rev-vdW-DF2//r2SCAN+rVV10 run on H-passivated GaN(000-1), neutral B atom on Ga's site, three out of four top-layer atoms carry H, 1.05 nm² simulation cell (remark: r2SCAN+rVV10 missed its lab check) finished: E_seg(6→2), negative = favourable = -0.83 eV, energy of the atom in the fourth layer relative to the sixth layer = -0.07 eV
harmonic transition-state theory on rev-vdW-DF2 run on the reaction cyclo[CH2CH2CH2CH2CH2CH]* → cyclo[CH2CH2CH2CH2CHCH]* + H* on Al/Ru-terminated RuAl(110) (remark: this method missed its lab check on barriers) finished: decadic logarithm of the forward rate coefficient in s⁻¹ at 200 °C = 13.0, decadic logarithm of the forward rate coefficient in s⁻¹ at 300 °C = 13.1, decadic logarithm of the forward rate coefficient in s⁻¹ at 400 °C = 13.1, log10 of the site-normalized backward rate constant in s⁻¹ at unit coverages, 300 °C = 7.3
optB88-vdW//rev-vdW-DF2 run on SiI3OCH(CH3)2 adsorbed on Si/Ti-terminated Ti5Si3(0001) (remark: the same calculation in rev-vdW-DF2 missed its lab check on binding energies; the program warned about an electronic state; an adsorbate has partly split) finished: harmonic-oscillator adsorption free energy at 10 Pa, 200 °C = -1.89 eV, harmonic-oscillator adsorption free energy at 10 Pa, 300 °C = -1.58 eV, harmonic-oscillator adsorption free energy at 10 Pa, 400 °C = -1.29 eV
r2SCAN on HSE06 geometries run on cubic BN, vacancy-Si pair (v_B–Si_B), spin-3/2 center with charge +1, near-Cs symmetry finished: total spin-up minus spin-down population of the B atoms = -0.07 electrons, total spin-up minus spin-down population of the N atoms = 3.06 electrons, total spin-up minus spin-down population of the Si atoms = 0.00 electrons
DFT (r2SCAN) run on diffusion of Ag along the coincidence interface between Rh(111) and Ti-terminated TiN(111), 16:13 lattice match, 13.9° rotation, strains of -0.4% and -0.4% in TiN (remark: this method missed its lab check; an idealized interface; metastable, as the host can rebuild around the defect) finished: activation enthalpy of diffusion in the [-101] direction, including any defect formation enthalpy = 3.14 eV, activation enthalpy of diffusion in the [1-21] direction, including any defect formation enthalpy = 3.14 eV, activation energy difference relative to bulk diffusion, along the easiest direction = -0.32 eV, effective boundary activation energy with segregation, Q_gb + E_seg, minus the bulk activation energy (lowest-Q direction) = -0.67 eV
r2SCAN on r2SCAN+rVV10 geometries run on F-doped silicon oxide (SiOF) with 7 at.% F (amorphous Si36F8O68 model), reaction Si-O + HBr → Si-Br + H-O of one molecule with one Si-O bond, at one Si–O bond (1.62 Å) chosen for its low-lying transition state, where the attacked Si has 1 F and 3 O neighbors and the leaving O has 2 Si neighbors and a bond angle of 133° (remark: the same calculation in r2SCAN+rVV10 missed its lab check on reaction energies; the glass is a bond-switching model) finished: overall reaction energy from the free gas molecule and guest-free glass to the product (negative if downhill) = 0.47 eV
LAK on r2SCAN geometries run on amorphous indium gallium zinc oxide with an atomic ratio of In:Ga:Zn = 5:1:6, O atom (bonded to 1 In and 3 Zn; 3.08 Å from the defect) at interstitial H (charge -1; as H on metal; nearest metals Zn at 1.6 Å, In at 2.0 Å, In at 3.3 Å, In at 3.3 Å and Zn at 3.4 Å) (remark: such values missed their lab check; a learned potential made the glass; usually not the lowest form at this charge; the sign means little, as η is near 1) finished: nuclear quadrupole coupling constant C_Q of ¹⁷O = -2.42 MHz
r2SCAN+rVV10 run on Si (001) (2×1 phase, H-capped elsewhere), band of the antisymmetric Ge-H stretch of GeH2 bonded to two Ge (one mode per cell) at the reacting site after the step Ge2H6(g) → Ge2H5* + H* (at the two atoms of one dimer (bare Ge and bare Ge)), simulation cell of 2.4 nm² (remark: the product may have lower forms) finished: bond length averaged over the stretching bonds = 1.532 Å, interatomic force constant along the bond axis, from the Cartesian Hessian = 15.6 eV/Å²
LAK with a full core hole on r2SCAN geometries run on In-Zn-O in the amorphous phase (In:Zn at. ratio 1:3), O atom (neighbours Zn at 1.87 Å (which has 3 O), Zn at 2.02 Å (4 O), Zn at 2.08 Å (4 O), In at 2.26 Å (5 O); 1.49 Å from the defect) at an O vacancy (charge +2; the missing O was bonded to 1 In and 3 Zn; nearest metals Zn at 2.1 Å, Zn at 2.1 Å, In at 2.5 Å, Zn at 2.8 Å and In at 3.3 Å) (remark: such values missed their lab check; a learned potential made the glass) finished: O K-edge onset energy relative to that of the same atom in the defect-free cell = 0.32 eV, O K-edge XANES centroid shift (same atom, with defect minus without) = 0.16 eV
HSE06-D3(BJ)//r2SCAN+rVV10 run on α-Al2O3(0001), hydroxylated, 15.3 bridging OH groups/nm², reaction Ni(CO)4 → Ni(CO)3* + CO (neutral ligand's displacement), surface supercell of 1.37 nm² (remark: not checked against measurements) finished: reactant adsorption energy (negative if bound) = -0.54 eV, energy of reaction between isolated reactants and isolated products = 0.18 eV, reaction energy to the adsorbed product state, referenced to the separated reactants, before desorption = 0.10 eV, energy cost of desorbing the gaseous product from the surface = 0.08 eV
PW6B95-D3(BJ)//ωB97X-D3(BJ) run on an intermediate of the gas-phase ligand exchange WOCl4 + In(CH3)3 → WO(CH3)Cl3 + In(CH3)2Cl, singlet, with both the old and the new bonds (remark: not checked against measurements) finished: ΔH(298 K) relative to separated reactants = -21.2 kJ mol⁻¹
r2SCAN+rVV10 run on zinc- and zirconium-codoped wurtzite GaN, with 16.7% and 16.7% of cation sites occupied, respectively, (0001) layer, 0% biaxial strain, one quasi-random Ga32Zn8Zr8N48 structure, lowest polarization-inversion path found with no constraint on the path, 48 formula units finished: saddle-point volume per cation site = 24.35 Å³, saddle-point c/a ratio = 1.613, calculated E_g (at the transition state) = 1.77 eV
RPBE//r2SCAN+rVV10 run on β-Si3N4(0001) (6.0 OH/nm², 6.0 NH/nm²) after uptake of 0.7 HF/nm², reaction HF(g) → HF(surface, split or whole), cell area 1.50 nm² (remark: not checked against measurements; the starting surface has a lower form) finished: integral reaction energy at this coverage, averaged from zero coverage = -0.70 eV
HSE06 on r2SCAN+rVV10 geometries run on GaS monolayer on a polar CuGaP2Se6 monolayer, cells: √3×√3 on 1×1, rotation: 30°, strained to fit: polar layer, its dipole: away from GaS, its contact side: without Cu (remark: not checked against measurements) finished: E_VBM referred to the vacuum level above, at Γ after zone folding into the supercell BZ = -6.158 eV, VBM weight on layer 1 from the bottom = 100 %, VBM weight on layer 2 from the bottom = 0.00 %, vacuum-aligned CBM (top-surface vacuum, supercell Γ) = -4.189 eV, layer-projected weight of the conduction band minimum (CBM) on layer 1 from the bottom = 96 %, layer-projected weight of the conduction band minimum (CBM) on layer 2 from the bottom = 4 %
r2SCAN+rVV10 run on amorphous SiO2 with 4.1 OH per nm², band of the Hf-N stretch of N bonded to two C and Hf (mixed with the skeletal bend at N bonded to two C and Hf; N-C stretch of CH2 bonded to C and N; the lower in wavenumber of 2 such; 2 modes per cell) at the reacting site before the step O-H* + O-Hf(NEtMe)3* → (O)2Hf(NEtMe)2* + HNEtMe (earlier: Hf(NEtMe)4 binds at O-H and loses NEtMe as HNEtMe), 1.5 nm² cell (remark: not checked against measurements; one small patch, and a learned potential made the glass) finished: per-cell infrared absorption intensity for light polarized normal to the surface = 2.8 km/mol
r2SCAN on r2SCAN+rVV10 geometries run on 0.25 ML O(hcp)/Ru(0001)-(2×2), surface Ru atom (bonded to 9 Ru, and to C and O of the adsorbate; 1.2 Å below the adsorbate-free surface's top heavy atom; one of 3 alike) beside intact adsorbed Co(CO)3(NO), areal coverage of 0.99 per square nanometer finished: ground-state q_Bader(Ru) = 0.19 e, net Bader charge of the core-ionized ruthenium atom, core-hole charge included = -0.13 e